DFT results

With DFT-r2SCAN, we obtain for Ag7Au (Fm-3m, no. 225) (remark: metallic, and in good metals electrons carry most of the heat) a bulk modulus divided by modulus of rigidity of 3.72, a longitudinal sound velocity of 3.60 km/s, a shear-wave speed c_s of 1.60 km/s, an average elastic wave velocity v_m of 1.81 km/s, a Debye temp. of 208 K and a κ_ph,min of 0.57 W m-1 K-1.

Calculations on MgTi4Ir5 (P4/mmm, no. 123) with DFT-r2SCAN (remark: metallic, and in good metals electrons carry most of the heat) yield a bulk modulus divided by modulus of rigidity of 2.26, a longitudinal sound velocity of 5.01 km/s, a shear-wave speed c_s of 2.64 km/s, an average elastic wave velocity v_m of 2.96 km/s, a Debye temp. of 357 K and a κ_ph,min of 0.95 W m-1 K-1.

With DFT-r2SCAN, we obtain for BaIrGa6 (P4/mmm) (remark: metallic, and in good metals electrons carry most of the heat) a bulk modulus divided by modulus of rigidity of 2.12, a longitudinal sound velocity of 4.06 km/s, a shear-wave speed c_s of 2.19 km/s, an average elastic wave velocity v_m of 2.44 km/s, a Debye temp. of 268 K and a κ_ph,min of 0.64 W m-1 K-1.

With DFT-r2SCAN, we obtain for YZnAl2 (Cmcm, no. 63) a bulk modulus divided by modulus of rigidity of 1.45, a longitudinal sound velocity of 5.98 km/s, a shear-wave speed c_s of 3.58 km/s, an average elastic wave velocity v_m of 3.96 km/s, a Debye temp. of 440 K and a κ_ph,min of 1.0 W m-1 K-1.

With r2SCAN+rVV10, we obtain for La3Sb2Se (Immm) (remark: metallic, and in good metals electrons carry most of the heat) a bulk modulus divided by modulus of rigidity of 1.76, a longitudinal sound velocity of 4.17 km/s, a shear-wave speed c_s of 2.37 km/s, an average elastic wave velocity v_m of 2.64 km/s, a Debye temp. of 246 K and a κ_ph,min of 0.49 W m-1 K-1.

With DFT-r2SCAN, we obtain for LaYMn4Si4 (P4/mmm, no. 123) (remark: metallic, and in good metals electrons carry most of the heat) a bulk modulus divided by modulus of rigidity of 1.29, a longitudinal sound velocity of 5.85 km/s, a shear-wave speed c_s of 3.61 km/s, an average elastic wave velocity v_m of 3.98 km/s, a Debye temp. of 455 K and a κ_ph,min of 1.1 W m-1 K-1.

With DFT-r2SCAN, we obtain for Sr3CaHf4O12 (Pm, no. 6) a bulk modulus divided by modulus of rigidity of 1.72, a longitudinal sound velocity of 6.29 km/s, a shear-wave speed c_s of 3.60 km/s, an average elastic wave velocity v_m of 4.00 km/s, a Debye temp. of 501 K and a κ_ph,min of 1.3 W m-1 K-1.

With DFT-r2SCAN, we obtain for Sr2Ag4ZnSn3 (P-4m2, no. 115) (remark: metallic, and in good metals electrons carry most of the heat) a bulk modulus divided by modulus of rigidity of 3.27, a longitudinal sound velocity of 3.39 km/s, a shear-wave speed c_s of 1.58 km/s, an average elastic wave velocity v_m of 1.78 km/s, a Debye temp. of 182 K and a κ_ph,min of 0.43 W m-1 K-1.